Calculated properties

Pd8In2Sn (#12) by DFT (r2SCAN) -> colour CIELAB (L*) 80, colour CIELAB (a*) 1, colour CIELAB (b*) 5, colour CIELAB (C*) 5
Y2PtGa3 (#8) by DFT (r2SCAN) -> colour CIELAB (L*) 77, colour CIELAB (a*) 2, colour CIELAB (b*) 7, colour CIELAB (C*) 7